Ti2PbC MAX phase by DFT-r2SCAN → nearest neighbours (Ti–C) 2.15 Å, nearest neighbours (Ti–Pb) 3.04 Å
LuSBr (space group Pmmn) by r²SCAN+rVV10 → nearest neighbours (Lu–S) 2.65 Å, nearest neighbours (Lu–Br) 2.75 Å
Sc2AlF9 (space group P-3m1) by DFT-r2SCAN → nearest neighbours (Al–F) 1.81 Å, nearest neighbours (Sc–F) 2.00 Å
C6H12Li2O12S2 (space group P-1) by r²SCAN+rVV10 → nearest neighbours (H–O) 0.97 Å, nearest neighbours (H–C) 1.08 Å, nearest neighbours (C–O) 1.36 Å, nearest neighbours (C–C) 1.39 Å, nearest neighbours (O–S) 1.46 Å, nearest neighbours (Li–O) 1.96 Å
β-NiUO4 by r²SCAN+U → nearest neighbours (U–O) 1.96 Å, nearest neighbours (Ni–O) 1.99 Å
BaV10O15 (space group Cmce) by r²SCAN+U → nearest neighbours (V–O) 1.94 Å, nearest neighbours (Ba–O) 2.84 Å
TiS5 (space group Cmcm) by r²SCAN+rVV10 → nearest neighbours (S–S) 2.06 Å, nearest neighbours (Ti–S) 2.45 Å
Mg2SnSiN4 (space group I-42m) by DFT-r2SCAN → nearest neighbours (Si–N) 1.77 Å, nearest neighbours (Mg–N) 2.06 Å, nearest neighbours (Sn–N) 2.09 Å